Calculated properties

When the (001) facet of Al₂GaMg₂ (space group P2/m) (13.8 Å thin film) is calculated with MS-B86bl, the DOS within ~0.2 eV of EF is 0.499 states/eV per atom. We ran HSE on the (100) facet of AlCu₅Co (space group I4mm) (3.9 Å thin film) and found that its DOS within ~0.2 eV of EF is 0.280 states/eV per atom, its spin polarisation in the vicinity of the Fermi level is 5.66 % and its largest on-site spin moment is 2.159 μ_B. When the (101) facet of AlTi₅Sb₂ (space group I4/mcm) (9.2 Å thin film) is calculated with vdW-DF-cx, the DOS within ~0.2 eV of EF is 1.220 states/eV per atom. We ran WC on the (001) facet of NiRh₄ (space group Immm) (13.2 Å thin film) and found that its DOS within ~0.2 eV of EF is 1.741 states/eV per atom. We ran r²SCAN+SOC on the (110) facet of In₅Y₄Ba (space group P4/mmm) (10.7 Å thin film) and found that its DOS within ~0.2 eV of EF is 0.662 states/eV per atom. When the (11-20) surface of Sc4HfAl2 (space group R-3m) (9.6 Å film) is calculated with GGA-PBEsol, the DOS within ~0.2 eV of EF is 1.236 states/eV per atom. When a (10-10) film of Ag5Al (about 9 Å thick ({11-20} on the underlying hexagonal axes), with Li for the outermost Ag) is calculated with vdW-DF3-opt1 (remark: doubtful), the DOS within ~0.2 eV of EF is 0.333 states/eV per atom. We ran GGA-PBEsol on the (100) facet of Pd₄La₂P₃ (space group I4̄m2) (4.2 Å thin film) and found that its DOS within ~0.2 eV of EF is 0.772 states/eV per atom. When the (101) facet of RhRuZr₄ (space group P4/mmm) (12.5 Å thin film) is calculated with OFR2, the DOS within ~0.2 eV of EF is 0.884 states/eV per atom. When the (101) facet of Sn₄Cu (space group P4/nbm) (4.3 Å thin film) is calculated with GGA-PBEsol, the DOS within ~0.2 eV of EF is 0.428 states/eV per atom. We ran r²SCAN+SOC on CuNbTe₂ (space group P2₁/m) and found that its DOS within ~0.2 eV of EF is 0.309 states/eV per atom. We ran GGA-PBEsol on the (100) surface of MgTiIrPt (space group I-4m2) (10.3 Å film) and found that its DOS within ~0.2 eV of EF is 0.774 states/eV per atom. We ran r²SCAN on the (112̄0) facet of TaHf₂VC₄ (space group R3̄m) (7.9 Å thin film) and found that its DOS within ~0.2 eV of EF is 0.257 states/eV per atom. We ran DFT-LDA on the (001) surface of YPo (space group Fm-3m) (15.6 Å film) and found that its DOS within ~0.2 eV of EF is 0.467 states/eV per atom. When the (010) surface of Mg5Rh6Te (space group Cmmm) (19.7 Å film) is calculated with BEEF-vdW, the DOS within ~0.2 eV of EF is 0.381 states/eV per atom. We ran r²SCAN+D3(BJ) on Pd₂PtTe₃Se₃ (space group R3) and found that its DOS within ~0.2 eV of EF is 0.407 states/eV per atom. We ran r²SCAN on the (110) facet of CuLa₃ (space group P4/mmm) (5.1 Å thin film) and found that its DOS within ~0.2 eV of EF is 1.247 states/eV per atom. When the (11-20) surface of PtCu2Al2 (space group P3m1) (4.1 Å film) is calculated with HSE (remark: doubtful), the DOS within ~0.2 eV of EF is 0.480 states/eV per atom. When the (112̄0) facet of NbHfCS (space group P6̄m2) (8.3 Å thin film) is calculated with GGA-PBEsol, the DOS within ~0.2 eV of EF is 0.403 states/eV per atom. We ran r²SCAN+SOC on the (100) facet of Rh₂TiSi (space group I4/mmm) (5.9 Å thin film) and found that its DOS within ~0.2 eV of EF is 0.567 states/eV per atom. When the (100) facet of Pt₃LaSb (space group I4mm) (12.5 Å thin film) is calculated with r²SCAN+D3(BJ), the DOS within ~0.2 eV of EF is 0.502 states/eV per atom. We ran HISS on the (101) surface of CrIr (space group P4/mmm) (4.3 Å film) and found that its DOS within ~0.2 eV of EF is 0.663 states/eV per atom. When the (100) facet of Cu₅Pd₇ (space group C2/m) (10.8 Å thin film) is calculated with HSE, the DOS within ~0.2 eV of EF is 0.433 states/eV per atom. We ran r²SCAN on the (101) facet of ZnNi₂Y₃ (space group P4/mmm) (6.5 Å thin film) and found that its DOS within ~0.2 eV of EF is 0.851 states/eV per atom.